DFT results

With DFT (PBEsol), we obtain for random substitution of aluminum by tin in cubic AlRu (No. 221) (12% of Al sites, equivalent to 6.1 per 100 total lattice sites) a shortest Sn–Sn distance of 3.04 Å, a shortest Sn–Al distance of 2.98 Å, a shortest Sn–Ru distance of 2.60 Å, a shortest Al–Al distance of 2.90 Å, a shortest Al–Ru distance of 2.53 Å and a shortest Ru–Ru distance of 2.92 Å.